DFT results

ThCr2Si2-type SrCo₂Si₂, +1% biaxial strain in the (001) plane by SOGGA → density of states within about 0.2 eV of the Fermi level 0.533 states/eV per atom, energy relative to the unstrained cell 2.184 meV/atom, mean in-plane stress, positive in tension 2.070 GPa
MnCoNi₄ (space group Pmm2, #25), at 20 GPa by rVV10 → density of states within about 0.2 eV of the Fermi level 1.454 states/eV per atom, spin polarisation near the Fermi level -9.08 %, largest spin moment on one atom 2.049 μB